First-principles data

Crystal, Space group, Functional, G [GPa], Young's modulus (Y) [GPa]
ordered LaGe0.5Si0.5, P21/m, DFT (r2SCAN), 42, 104
Sr3YBiSe3, I-43m, DFT (r2SCAN), 31, 76
CaCo3As8O16, P2, r2SCAN+U, 22, 58
Cs3MgCl5, I4/mcm, r2SCAN+rVV10, 9, 24
ScHf4TaSi4, P4/mnc, DFT (r2SCAN), 110, 267
D019 YAl3, P63/mmc, DFT (LDA), 46, 117
Sc3Ru2Si3, Cmcm, DFT (r2SCAN), 79, 199
Co7GeSi17, P21/m, DFT (r2SCAN), 67, 176